First-principles data

Al(CH₂CHCH₂)(CH₃)₂ on Al/Co-terminated CoAl(110)
functional: detailed balance with unit sticking on RPBE//rev-vdW-DF2
remark: the same calculation in rev-vdW-DF2 missed its lab check on binding energies; a bond is so stretched that an adsorbate may be little more than its pieces; some starts fell apart, so it may be short-lived
log10(k_des/s⁻¹) at 200 °C: 5.4
log10(k_des/s⁻¹) at 300 °C: 7.6
log10(k_des/s⁻¹) at 400 °C: 9.2

gas-phase reaction Sn(CF3)Cl3 → Sn(CF3)Cl2 + Cl
functional: a collision-limit estimate on ωB97M(2)//PBE0-D3(BJ)
remark: not checked against measurements
log10 of an upper bound on the high-pressure rate constant in s⁻¹ at 200 °C: -22.0
log10 of an upper bound on the high-pressure rate constant in s⁻¹ at 300 °C: -15.1
log10 of an upper bound on the high-pressure rate constant in s⁻¹ at 400 °C: -10.2

reaction 1/2 Co2(CO)8(g) + 2 SiH4(g) → CoSi2(s) + 4 CO(g) + 4 H2(g)
functional: rev-vdW-DF2
remark: this method missed its lab check, putting depositions too far uphill
electronic energy change of the reaction, ΔE: 1.43 eV
thermodynamic driving force as ΔG of reaction at 200 °C, each gas at 1 bar: -2.24 eV
thermodynamic driving force as ΔG of reaction at 300 °C, each gas at 1 bar: -2.94 eV
thermodynamic driving force as ΔG of reaction at 400 °C, each gas at 1 bar: -3.63 eV

the reaction SiClI3* → SiI3* + Cl* on Si-terminated TiSi(210) (axes b < c < a)
functional: optB88-vdW//rev-vdW-DF2
remark: the same calculation in rev-vdW-DF2 missed its lab check; an earlier saddle may be higher; it probably has a faster way to split; no saddle was found on the path
barrier along the proposed path, relative to the gas-phase reactant: -2.37 eV

substrate-free ZrO₂ film with a thickness of 2 cation layers, cut parallel to the (111) plane of the polar Pca21 crystal, Ps along c, 1 × (OH⁻ on the + face, H⁺ on the − face) adsorbed per cell of area 46 Å²
functional: r2SCAN+rVV10
remark: not checked against measurements; sensitive to the arrangement of H; the k-mesh can miss a band edge
ionisation potential at the positive polar surface: 6.55 eV
E_vac − E_VBM at the negative polar surface: 6.23 eV
electron affinity χ of the positively poled surface: 2.52 eV
electron affinity E_vac − EC on the side with negative bound polarization charge: 2.20 eV
calculated bandgap energy (counting any surface states): 4.03 eV

zinc blende Ga0.75Sc0.25N with In on 2.08% of the cation sites, stress-free, one quasi-random Ga35Sc12InN48 cell
functional: r2SCAN+rVV10
cell volume per cation: 24.23 Å³

the gas-phase ion-pair formation e⁻ + IF3 → IF2⁺ + F⁻ + e⁻
functional: B2GP-PLYP-D3(BJ)//ωB97X-D3(BJ)
remark: not checked against measurements
0 K thermochemical threshold energy: 9.44 eV

one Au atom on free-standing single-layer h-BN with a tetravacancy (one N and its three neighbours) having 6 H-terminated rim atoms, one H each
functional: HSE06+rVV10 on r2SCAN+rVV10 geometries
remark: the same calculation in r2SCAN+rVV10 missed its lab check
E_ads at the most favorable site, referenced to the isolated atom, positive for binding: 0.40 eV
relative energy of the permeation transition state (reference: isolated atom): 0.84 eV
energy at the most stable site relative to an adatom on the pristine sheet: -0.08 eV
transition-state energy of through-layer migration, adatom on the pristine layer as reference: 1.17 eV

α-cristobalite SiO₂(101) with 4.9 single Si-OH groups per nm², reaction O-SiH2(NEt2)* → O-SiH2(NHEt)* + CH2=CH2 (alkene elimination; following O-H* + SiH2(NEt2)2 → O-SiH2(NEt2)* + HNEt2; the grafted Si is bonded to one O of the surface), surface cell area 1.63 nm²
functional: r2SCAN+rVV10
d(O-H) of the new bond, product: 1.01 angstrom
d(N-H) of the new bond, product: 1.02 angstrom

amorphous In-Ga oxide (In:Ga = 3:1), In atom (neighbours O at 2.08, 2.09, 2.17, 2.17, 2.25 and 2.33 Å; nearest metal Ga at 3.38 Å; 4.96 Å from the defect) at an O vacancy (charge +1; the missing O was bonded to 2 In and 1 Ga; nearest metals Ga at 1.8 Å, In at 2.1 Å, In at 2.7 Å, In at 2.9 Å and In at 3.7 Å)
functional: HSE06 on r2SCAN geometries
remark: not checked against measurements; a learned potential made the glass; this method's Ga and In couplings were 30 to 70% too small in two measured radicals; the isotropic part lacks core polarization; this form is never the stable one in HSE06
isotropic hyperfine constant A_iso of ¹¹⁵In: 65.9 MHz
smallest-magnitude principal value of the ¹¹⁵In hyperfine tensor: 63.0 MHz
¹¹⁵In HFCC (intermediate-magnitude principal component): 63.8 MHz
¹¹⁵In hyperfine interaction along the principal axis of strongest coupling: 70.9 MHz

diamond cubic Si (Fd-3m), C on Si's site next to interstitial Cr, charge 0, spin 2, about Cs symmetry, nucleus: Si with 4 Si at 2.31 to 2.39 Å and 1 Cr at 2.57 Å, 2.57 Å from the atom with the most spin
functional: DD-PBE0 on HSE06 geometries
remark: the isotropic part lacks core polarization
isotropic ²⁹Si hyperfine parameter A_iso: 6.99 MHz
axial spin-dipolar term b of the ²⁹Si A-tensor (A∥ = a_iso + 2b): 0.37 MHz

aqueous cleavage of the Ti-N bond of Ti(NH2)3-NHTi(NH2)3 (a cluster model of a nitrogen-rich nitride of Ti) by water, extra explicit H2O: 3, medium: pure water, reaction: hydrolysis
functional: ωB97M-V/SMD//B3LYP-D4
remark: this method missed its lab check; includes the metal's uptake of water; the metal may hold too few waters; forms with a further bridge, which can be much lower, were left out
electronic energy of the pre-reaction complex with respect to the separated reactants: -429.9 kJ mol⁻¹
electronic energy of the Ti–N bond-breaking TS with respect to the isolated reactants: -396.8 kJ mol⁻¹
electronic energy of the post-reactive complex measured from the reactants at infinite separation: -470.5 kJ mol⁻¹

gaseous VBr3⁻, quartet, anion of: vanadium tribromide
functional: ωB97X-D3(BJ)
center–ligand internuclear distance R(V–Br): 2.449 angstrom
bromine–vanadium–bromine angle: 118 degrees

dissociative ionization of gaseous Ta(NH₂)₄ by electron impact to give Ta(NH₂)₃ + NH₂⁺ + 2 e⁻
functional: ωB97M-V//ωB97X-D3(BJ)
remark: not checked against measurements
0 K thermochemical threshold energy: 15.08 eV

gaseous CoO2, name: cobalt dioxide
functional: binary-encounter-Bethe (BEB) theory on Hartree-Fock orbitals with an ωB97M-V threshold
remark: not checked against measurements; its ionization threshold is unsure; Hartree-Fock's electronic state may differ from DFT's; a ground state's spin is unsure; spin-contaminated
maximum total electron-impact ionization cross section: 5.36 Å²
electron energy E_max at peak ionization cross section: 111 eV

filled skutterudite SnCo₄Sb₁₂, r2SCAN-relaxed structure
functional: r2SCAN + Boltzmann transport with a constant mean free path
remark: not checked against measurements
transverse orbital magnetoresistance ratio averaged over three axes for field times mean free path of 100 T nm: 3.9 %
transverse orbital magnetoresistance ratio averaged over three axes for field times mean free path of 1000 T nm: 71 %
relative resistivity change from orbital motion in a longitudinal magnetic field, averaged over three axes at Bℓ = 100 T nm: 1.9 %
relative resistivity change from orbital motion in a longitudinal magnetic field, averaged over three axes at Bℓ = 1000 T nm: 20 %

third intermediate in the aqueous cleavage of the Si-O bond of Si(OH)F2-OSiH3 (a cluster model of SiO2) by F⁻, 3 further explicit waters, etchant at 1 mol/L, associative path; at this point: adduct
functional: ωB97M-V/SMD//B3LYP-D4
Wiberg bond index of the Si–O bond to the leaving group: 0.30
intrinsic atomic orbital partial charge on the central silicon atom: 1.94 e
IAO atomic charge on the departing O atom: -0.84 e

isolated neutral Ni–Ru diatomic system, lowest state found, E_int/Vnn, with Vnn the nuclear repulsion energy
functional: scalar-relativistic r2SCAN
remark: not checked against measurements
screening function of the repulsive pair potential at 0.7 Å: 0.0217
screening function of the repulsive pair potential at 0.8 Å: 0.0141
screening function of the repulsive pair potential at 0.9 Å: 0.00933
screening function of the repulsive pair potential at 1 Å: 0.00622
screening function of the repulsive pair potential at 1.1 Å: 0.00410
screening function of the repulsive pair potential at 1.2 Å: 0.00266

amorphous phase of Al₂O₃, reaction Al-O + H2O → Al-OH + H-O of one molecule with one Al-O bond, at one 1.83 Å bond picked for a low transition state and for a low product, with the attacked Al bonded to 5 O, and the leaving O to 3 Al at angles of 118° and 148° to the bond, at the transition state
functional: r2SCAN+rVV10
remark: a learned potential made the glass; other bonds change too
Bader effective charge of the Al being attacked: 2.52 e
AIM charge on the departing oxygen atom: -1.63 e
atoms-in-molecules (AIM) net charge of the molecule's oxygen: -1.40 e
AIM charge on the hydrogen atom being transferred: 0.69 e

a-TiO₂ with a surface OH coverage of 4.1 per nm², MoF6 adsorbed, 1.46 nm² periodic slab, gas held at 10 Pa
functional: transition-state theory on optB88-vdW//r2SCAN+rVV10
remark: not checked against measurements; one patch of a glass that a learned potential made
log10 θ_mol,eq (fractional, non-reactive) at 250 °C: -7.7

monoclinic hafnium dioxide, Hf monovacancy, total spin moment of 1 μB in the -1 charge state and 0 μB in the -2 charge state, with a metastable structure in the -1 charge state
functional: DFT-HSE06
remark: one charge is never the lowest (negative U); the host also self-traps holes; such energies were too low in their lab check
vertical PL energy, valence band hole captured by the defect at q = -2: 0.51 eV
vertical photoionization energy for hole emission from charge state -1: 3.65 eV

Al(Me-amd)I2 adsorbed on Al/Ir-terminated IrAl(110), Me-amd: N,N'-dimethylacetamidinate
functional: rev-vdW-DF2
remark: an adsorbate has partly split; some starts fell apart, so it may be short-lived
d_max(C-N) within the adsorbate: 1.50 angstrom
C–C bond length in the adsorbate: 1.50 angstrom
d(Al–N) in the adsorbate: 2.03 angstrom
d_max(Al-I) within the adsorbate: 3.05 angstrom

NiZrSb (Pnma, #62), r2SCAN cell and atomic positions, with c > a > b
functional: r2SCAN with spin–orbit coupling + Boltzmann transport with a constant mean free path
remark: not checked against measurements
transverse orbital magnetoresistance ratio averaged over three axes for field times mean free path of 100 T nm: 2.3 %
transverse orbital magnetoresistance ratio averaged over three axes for field times mean free path of 1000 T nm: 51 %
relative resistivity change from orbital motion in a longitudinal magnetic field, averaged over three axes at Bℓ = 100 T nm: 0.79 %
relative resistivity change from orbital motion in a longitudinal magnetic field, averaged over three axes at Bℓ = 1000 T nm: 17 %

gas-phase reaction O3 → O2 + O
functional: a collision-limit estimate on r2SCAN-D4//PBE0-D3(BJ) with Lindemann falloff
remark: not checked against measurements
log10 of the upper limit to the rate constant in s⁻¹ at 300 °C in 100 Pa of N₂: 0.2